DFT results

- KEuW₂O₈ in C2/c: DFT (r2SCAN) electron density of states mass 16 m_e, effective density of conduction states at 300 K 1.6e+21 per cm³, distance to the next conduction band of its spin 0.02 eV, hole mass 9.1 m_e, hole density of states mass 6.9 m_e, effective density of valence states at 300 K 4.5e+20 per cm³
- K₂Os₃WO₁₂ in Cm: DFT (r2SCAN) electron density of states mass 6.6 m_e, effective density of conduction states at 300 K 4.3e+20 per cm³, distance to the next conduction band of its spin 0.14 eV, hole mass 2.7 m_e, hole density of states mass 6.0 m_e, effective density of valence states at 300 K 3.7e+20 per cm³
- Ca₂AsP in P6̄m2: r2SCAN+rVV10 electron density of states mass 0.54 m_e, effective density of conduction states at 300 K 1e+19 per cm³, distance to the next conduction band 1.12 eV, hole mass 0.55 m_e, hole density of states mass 0.86 m_e, effective density of valence states at 300 K 2e+19 per cm³
- Bi6CrO12 in R-3: DFT (r2SCAN) electron density of states mass 3.5 m_e, effective density of conduction states at 300 K 1.6e+20 per cm³, distance to the next conduction band 0.07 eV, hole mass 1.0 m_e, hole density of states mass 2.2 m_e, effective density of valence states at 300 K 8.2e+19 per cm³
- Na₂PrHoS₄ in P2/m: DFT (r2SCAN) electron density of states mass 0.91 m_e, effective density of conduction states at 300 K 2.2e+19 per cm³, distance to the next conduction band 0.07 eV, hole mass 1.3 m_e, hole density of states mass 2.7 m_e, effective density of valence states at 300 K 1.1e+20 per cm³
- Na₃P₃O₆N₃H₃·H₂O in C2: DFT (r2SCAN) electron density of states mass 0.53 m_e, effective density of conduction states at 300 K 9.6e+18 per cm³, distance to the next conduction band 1.38 eV, hole mass 22 m_e, hole density of states mass 14 m_e, effective density of valence states at 300 K 1.3e+21 per cm³
- Cs₂TlAsBr₆ in Fm3̄m: r2SCAN+rVV10 electron density of states mass 1.0 m_e, effective density of conduction states at 300 K 2.5e+19 per cm³, distance to the next conduction band 0.00 eV, hole mass 0.11 m_e, hole density of states mass 0.098 m_e, effective density of valence states at 300 K 7.7e+17 per cm³
- SrCa₂PuO₆ in R3: DFT (r2SCAN) electron density of states mass 23 m_e, effective density of conduction states at 300 K 2.8e+21 per cm³, distance to the next conduction band of its spin 0.00 eV, distance to the conduction bottom of the other spin 0.63 eV, hole mass 31 m_e, hole density of states mass 18 m_e
- LiAm₃TaO₆ in R3̄c: DFT (r2SCAN) electron density of states mass 1.9 m_e, effective density of conduction states at 300 K 6.4e+19 per cm³, distance to the next conduction band of its spin 0.40 eV, hole mass 16 m_e, hole density of states mass 11 m_e, effective density of valence states at 300 K 8.8e+20 per cm³
- C15H10Br2O in P-1: r2SCAN+rVV10 electron density of states mass 5.1 m_e, effective density of conduction states at 300 K 2.9e+20 per cm³, distance to the next conduction band 0.01 eV, hole mass 3.2 m_e, hole density of states mass 6.5 m_e, effective density of valence states at 300 K 4.2e+20 per cm³
- Tl₂TcBr₆ in Fm3̄m: r2SCAN+rVV10 electron density of states mass 1.5 m_e, effective density of conduction states at 300 K 4.7e+19 per cm³, distance to the next conduction band of its spin 0.13 eV, hole mass 2.2 m_e, hole density of states mass 7.0 m_e, effective density of valence states at 300 K 4.7e+20 per cm³
- K₂Pd(SO₄)₂ in P1̄: DFT (r2SCAN) electron density of states mass 12 m_e, effective density of conduction states at 300 K 1.1e+21 per cm³, distance to the next conduction band 3.85 eV, hole mass 8.8 m_e, hole density of states mass 13 m_e, effective density of valence states at 300 K 1.1e+21 per cm³